Computed values

HSE06 (partly with r²SCAN force constants) + T-matrix predicts that the C_i defect in ZnO (zinc(II) oxide) (q = +1, spin S = 1/2) (remark: not checked against measurements; the defect's scattering is probably a little low; a charged defect's resonance can depend on the cell's size; leaves out scattering by the defect's spin or reorientation; from a small supercell, whose images affect the defect strongly; rough, as an atom is too loosely held to be harmonic) has a minimum resonant phonon-scattering frequency, sharp or broad, from the phase shifts δ(ω) of 2.2 THz. r2SCAN gives amorphous indium silicon oxide (In:Si = 14:1 in atomic ratio) with interstitial hydrogen (remark: a learned potential made the glass; not checked against measurements; the RPA puts such levels lower in energy) a between-sample standard deviation of the +1/-1 thermodynamic transition level, with each charge state at its energetically most favorable site and the -1 state restricted to the hydride of 0.14 eV. DD-r²SCAN predicts that Sn on P's site in zinc-blende GaP [F-43m] (in its lowest form at each charge) (remark: not checked against measurements) has an ε(0/-) − E_v of 0.58 eV, a pressure derivative of the (0/-1) level position above the valence-band maximum of -1 meV/GPa and a ∂(E_CBM − ε(0/-1))/∂P of -17 meV/GPa. ωB97X-D3(BJ) predicts that the reactant complex of the gas-phase ligand exchange CoCl2 + SiH3N(CH3)2 → Co(N(CH3)2)Cl + SiH3Cl (quartet spin state) has a Si–Cl separation for the bond created by the reaction of 3.36 Å and a Si-Cl MBO (bond formed on reaction) of 0.06. r2SCAN predicts that an O atom (neighbours Ga at 1.86 Å (which has 4 O), Ga at 1.92 Å (5 O), In at 2.03 Å (5 O); 2.39 Å from the defect) at interstitial H (charge -1; as H on metal; nearest metals Ga at 1.6 Å, Ga at 2.1 Å, In at 2.9 Å, Ga at 3.0 Å and Ga at 3.0 Å) in amorphous oxide of In and Ga in the atomic ratio 1:5 (remark: not checked against measurements; a learned potential made the glass; usually not the lowest form at this charge; without the cell's charged background, about 0.2 eV higher per unit of positive charge; with the core hole its sign may differ) has an O 1s XPS binding energy shift (initial-state approximation) referenced to the mean of all O sites in the defect-free film of -0.34 eV and an initial-state ΔBE(O 1s) vs. the same atom without the defect of -0.35 eV. harmonic transition-state theory on RPBE//rev-vdW-DF2 gives the reaction Si2H6* → SiH3SiH2* + H* on Ni/Si-terminated NiSi(111) precovered with 1.9 (EtCp) per nm² (1.54 nm² cell) a log10 of the site-normalized backward rate constant in s⁻¹ at unit coverages, 300 °C of -0.3. r²SCAN+rVV10 predicts that the band of the Mo-Cl stretch of Cl bonded to Mo (one mode per cell) at the reacting site after the step MoO2Cl2 → MoO2Cl* + Cl* on clean (111) surface of rhodium (simulation cell of 1.0 nm²) (remark: such values missed their lab check in r2SCAN+rVV10; the product may have lower forms) has a harmonic wavenumber of 413 cm-1. r2SCAN predicts that an O atom (bonded to 3 Ga; 3.12 Å from the defect) at interstitial H (charge -1; as a hydroxyl; nearest metals Ga at 2.3 Å, Ga at 2.4 Å, Ga at 2.6 Å, Ga at 2.7 Å and Zn at 3.1 Å) in amorphous oxide of Ga and Zn in the atomic ratio 5:1 (remark: such values missed their lab check; a learned potential made the glass; metals trap two of the electrons) has a ¹⁷O quadrupole coupling C_Q (eQV_zz/h) of 5.41 MHz and an asymmetry parameter η of the electric field gradient tensor of 0.40.